Simulation summary

PBEsol ΔSCF on r2SCAN geometries gives Li_Ga–Sc_Ga in wurtzite GaN (charge -2, atom: Sc with 4 N at 1.98 to 2.12 Å, part of the defect) (remark: such values missed their lab check, which had only other elements) a core-level Sc 2p binding-energy shift (relative to Sc on Ga's site at charge 0) of -1.03 eV.
optB88-vdW//rev-vdW-DF2 predicts that SiH3CH3* → CH3* + SiH3* over NiSi(111) terminated by Ni and Si, iPr-amd precoverage 1.3 nm⁻² (1.54 nm² cell, iPr-amd: N,N'-diisopropylacetamidinate) (remark: the same calculation in rev-vdW-DF2 missed its lab check on clean surfaces' barriers; only an estimate, as no saddle converged) has a reverse activation barrier from the separately adsorbed products of 2.26 eV and an energy of the transition state relative to the gas-phase reactant of 0.86 eV.
DFT-r2SCAN predicts that an O atom (bonded to 2 In and 1 Zn; 3.50 Å from the defect) at an O vacancy holding two H (charge +2; as one H on metal and a hydroxyl; the missing O was bonded to 3 In; nearest metals In at 1.9 Å, In at 2.3 Å, In at 2.7 Å, Zn at 3.3 Å and Zn at 3.4 Å) in a-InZnO (In:Zn = 1:1) (remark: such values missed their lab check; a learned potential made the glass; includes a lasting rearrangement of the glass) has a quadrupole coupling C_Q of ¹⁷O of 5.24 MHz and a field-gradient asymmetry η of 0.17.
HSE06 on r2SCAN geometries gives an O atom (bonded to 2 In and 2 Ga; to 1 In and 2 Ga without the defect; 3.18 Å from the defect) at an O vacancy (charge 0; the missing O was bonded to 3 In and 1 Ga; nearest metals Ga at 1.6 Å, In at 2.1 Å, In at 2.6 Å, In at 2.6 Å and Ga at 3.6 Å) in amorphous In-Ga oxide (In:Ga = 1:1) (remark: such values missed their lab check; a learned potential made the glass) a quadrupole coupling C_Q of ¹⁷O of -4.47 MHz.
DFT-PBEsol predicts that the band of the C-C stretch of CH bonded to two C and Ru (the lower in wavenumber of 2 such; one mode per cell) at the reacting site after the step O-H* + RuCpEt(CO)2 → O-Ru(C5H5)(CO)2* + C2H6 on Q³ α-cristobalite SiO2(101) surface (4.9 SiOH nm⁻²) (in-plane cell area of 1.6 nm²) (remark: not checked against measurements; the product may have lower forms) has an infrared intensity (per cell, field normal to the surface) of 2.5 km/mol.
DFT-PBEsol predicts that Mo-site Bi at an edge dislocation with b ∥ ⟨100⟩ in Mo (space group Im-3m) (b = ⟨100⟩, line direction ⟨011⟩, slip plane (011), defect spacing of 8.9 Å along the line) has a distance from Bi to its nearest atom (at the core) of 2.69 Å, a Löwdin charge of Bi (at the core) of -0.12 e, a distance of its best site from the core's centre of 1.4 Å and an excess Voronoi volume of its best site in the clean core of 23.7 %.
CCSD(T)//ωB97X-D3(BJ) gives the gas-phase oxidative addition of SiH4 to Pt(CH2CHCH2)2 to form PtH(CH2CHCH2)2(SiH3) (remark: the same calculation in ωB97M-V missed its lab check on transition metals' reaction enthalpies) a reaction enthalpy at 298 K of -15.7 kJ/mol.
r2SCAN on r2SCAN+rVV10 geometries predicts that one N2 molecule in Y2Si2O7 (amorphous) (remark: not checked against measurements; a learned potential made the glass) has a solution energy at the lowest site (from the free gas, negative if bound, median over 5 cells) of 0.61 eV.